When the neutral V_Ge defect (next to 1 Ge and 3 Si) in trigonal Sn2SiGe3 (P3m1, trigonal) (24-atom cell) is calculated with GGA-PBEsol, the near-Fermi-level density of states (DOS, window half-width ≈ 0.4 eV) is 0.266 states/eV per atom. We ran GGA-PBE on KMg2Zn2AsO3 (Amm2) and found that its density ρ is 3.609 g/cc, its average distance from each atom to its closest neighbor is 2.115 Å, its lattice parameter along the a axis is 4.257 Å, its lattice constant b is 6.475 Å, its length of lattice vector c is 11.40 Å and its mean Zn–neighbor distance (2 nearest neighbors) is 1.992 Å. When the Sb_Sn defect in hexagonal Si2GeSn (P-6m2, hexagonal) (1 in 8) is calculated with GGA-PBEsol, the near-Fermi-level density of states (DOS, window half-width ≈ 0.4 eV) is 0.167 states/eV per atom. When the Sc_La defect in cubic La2Pt2O7 (Fd-3m, cubic) (1 in 8) is calculated with GGA-PBEsol, the lattice parameter along the a axis is 10.40 Å, the average distance from the impurity site to the 8 nearest atoms is 2.322 Å and the relative change in volume per atom is -2.264 %. We ran GGA-PBE on the (11-20) surface of FeCo (P-6m2) (7.3 Å film) (remark: doubtful) and found that its near-Fermi-level density of states (DOS, window half-width ≈ 0.2 eV) is 2.463 states/eV per atom. When the rhombohedral CaGa2As2 (11-20) surface (R-3m, rhombohedral) (4.0 Å film) is calculated with rev-vdW-DF2, the EA is 3.26 eV. We ran GGA-PBEsol on the Ge_Sb defect in trigonal In2AlAs2Sb (P3m1, trigonal) (1 in 4) and found that its lattice parameter along the a axis is 4.256 Å, its length of lattice vector c is 10.63 Å, its average distance from the impurity site to the 4 nearest atoms is 2.594 Å and its relative change in volume per atom is -2.095 %. We ran WC on the (110) face of tetragonal HfZrO4 (HZO) (I41/a, tetragonal) (5.4 Å film) and found that its IP is 5.11 eV.